Computed values

- V₆FeRh (No. 65): r²SCAN worst-axis ρ0λ 11.5 ×10⁻¹⁶ Ω m², transport spin polarization -11 %
- VGa₂Al₈ (No. 12): r²SCAN worst-axis ρ0λ 20.5 ×10⁻¹⁶ Ω m²
- BaSrZnAl (No. 160): r2SCAN+rVV10 worst-axis ρ0λ 65.8 ×10⁻¹⁶ Ω m², transport spin polarization -15 %
- Zr12IrIn3 (P4/mmm): r²SCAN worst-axis ρ0λ 29.1 ×10⁻¹⁶ Ω m²
- Ba₈Si (No. 139): r²SCAN worst-axis ρ0λ 48.7 ×10⁻¹⁶ Ω m²
- LaYAgAu (No. 38): r²SCAN worst-axis ρ0λ 19.7 ×10⁻¹⁶ Ω m²
- Ta₂Co₂In (No. 127): r²SCAN worst-axis ρ0λ 58.5 ×10⁻¹⁶ Ω m²
- Sr3Mg4In4 (Immm): r²SCAN worst-axis ρ0λ 31.6 ×10⁻¹⁶ Ω m²